formula & symmetry & case & method & remark & ionization energy [eV] & measured \\
\hline
Zn3STe2 & Cm & (010) surface, 18.9 Å film & GGA-PBEsol & - & 5.16 & - \\
Ga₃P₂As(100) & I4̄m2 & thickness t = 3.9 Å & LDA & - & 5.45 & - \\
InSbSeTe₂ & R3m & two-dimensional crystal, 1-layer & optB86b-vdW & doubtful & 5.46 & - \\
indium(II) selenide & R3m & two-dimensional crystal, 3 layers thick & TPSS & - & 5.54 & - \\
galena (lead sulphide) & Fm3̄m & (001) surface, thickness t = 15.0 Å & GGA-PBE & - & 4.41 & PbS (Fm-3m): ionisation energy = 5 eV (photoemission threshold) \\
MoSeTe & R3m & sheet, 3 layers & HSE06@PBE & doubtful & 5.58 & - \\
tellurium(0001) & P3₁21 & thickness t = 6.0 Å & HSE06 & - & 6.02 & Te (P3121): ionisation energy = 4.9 eV (sum of gap and electron affinity) \\
InAl₂N₃(112̄0) & P3m1 & thickness t = 6.5 Å & HSE06@PBE & - & 6.17 & - \\